First-principles data

Calculations on one Kr atom in amorphous SiBCN with 8% H (modelled as Si28B24N54C8H10) (at one cell's bottleneck, in a ring of 5 Si, 4 B, 1 C and 8 N atoms, centred 1.68 Å from the nearest atom of the undisturbed glass, closest contact Kr to H 1.94 Å) with r2SCAN+rVV10 (remark: the glass is a bond-switching model) yield a hop length d over the migration barrier of 3.7 Å, a max. net displacement of a matrix atom in the diffusion jump of 1.1 Å, a single-hop migration barrier from the shallower site (coarser settings) of 0.15 eV and a diffusion barrier of that individual hop from its more stable site, with coarser settings of 1.41 eV.
Calculations on one CO molecule in SiO2 in the amorphous state (at one cell's bottleneck, in a ring of 7 Si and 7 O atoms, centred 2.09 Å from the nearest atom of the undisturbed glass, closest contact C to O 2.57 Å) with r2SCAN+rVV10 (remark: a learned potential made the glass) yield a hop length d over the migration barrier of 5.4 Å, a max. net displacement of a matrix atom in the diffusion jump of 0.3 Å, a single-hop migration barrier from the shallower site (coarser settings) of 0.64 eV and a diffusion barrier of that individual hop from its more stable site, with coarser settings of 0.84 eV.
Calculations on one NH3 molecule in carbon-doped oxide (SiCOH) with one CH3 for every three Si (amorphous Si30C10O55H30 model) (at one cell's bottleneck, in a ring of 13 Si and 13 O atoms, centred 1.11 Å from the nearest atom of the undisturbed glass, closest contact H to H 2.08 Å) with r2SCAN+rVV10 (remark: the glass is a bond-switching model; a lower path may be missing; the top is approximate, as no saddle converged) yield a hop length d over the migration barrier of 2.5 Å, a max. net displacement of a matrix atom in the diffusion jump of 1.9 Å, a single-hop migration barrier from the shallower site (coarser settings) of 0.01 eV and a diffusion barrier of that individual hop from its more stable site, with coarser settings of 0.55 eV.
Calculations on one CO molecule in organosilicate glass (SiCOH) with CH3/Si = 1 (Si22C22O33H66 model) (at one cell's bottleneck, centred 1.76 Å from the nearest atom of the undisturbed glass, closest contact O to H 2.34 Å) with r2SCAN+rVV10 (remark: the glass is a bond-switching model) yield a hop length d over the migration barrier of 6.1 Å, a max. net displacement of a matrix atom in the diffusion jump of 1.3 Å, a single-hop migration barrier from the shallower site (coarser settings) of 0.18 eV and a diffusion barrier of that individual hop from its more stable site, with coarser settings of 0.40 eV.
Calculations on one NO molecule in amorphous SiOC (9 at.% C, no H, modeled as Si42C10O64) (at one cell's bottleneck, in a ring of 9 Si and 9 O atoms, centred 2.42 Å from the nearest atom of the undisturbed glass, closest contact N to O 2.52 Å) with r2SCAN+rVV10 (remark: the glass is a bond-switching model; the search can miss sites where the gas takes an electron or reacts) yield a hop length d over the migration barrier of 3.0 Å, a max. net displacement of a matrix atom in the diffusion jump of 0.1 Å, a single-hop migration barrier from the shallower site (coarser settings) of 0.13 eV and a diffusion barrier of that individual hop from its more stable site, with coarser settings of 0.27 eV.
With r2SCAN+rVV10, we obtain for one Ar atom in GeS2 in the amorphous state (at one cell's bottleneck, centred 2.48 Å from the nearest atom of the undisturbed glass, closest contact Ar to S 3.02 Å) (remark: a learned potential made the glass; the top is approximate, as no saddle converged) a hop length d over the migration barrier of 5.9 Å, a max. net displacement of a matrix atom in the diffusion jump of 0.7 Å, a single-hop migration barrier from the shallower site (coarser settings) of 0.16 eV and a diffusion barrier of that individual hop from its more stable site, with coarser settings of 0.66 eV.
With r2SCAN+rVV10, we obtain for one Ne atom in 7 at.% F-doped silica glass (SiOF) modeled as Si36F8O68 (at one cell's bottleneck, in a ring of 8 Si and 8 O atoms, centred 2.38 Å from the nearest atom of the undisturbed glass, closest contact Ne to O 2.58 Å) (remark: the glass is a bond-switching model) a hop length d over the migration barrier of 3.7 Å, a max. net displacement of a matrix atom in the diffusion jump of 0.1 Å, a single-hop migration barrier from the shallower site (coarser settings) of 0.13 eV and a diffusion barrier of that individual hop from its more stable site, with coarser settings of 0.17 eV.
With r2SCAN+rVV10, we obtain for one He atom in Ga2O3 in the amorphous state (at one cell's bottleneck, in a ring of 5 Ga and 5 O atoms, centred 1.43 Å from the nearest atom of the undisturbed glass, closest contact He to O 2.12 Å) (remark: a learned potential made the glass; bonds of the glass change) a hop length d over the migration barrier of 3.1 Å, a max. net displacement of a matrix atom in the diffusion jump of 0.3 Å, a single-hop migration barrier from the shallower site (coarser settings) of 0.52 eV and a diffusion barrier of that individual hop from its more stable site, with coarser settings of 1.11 eV.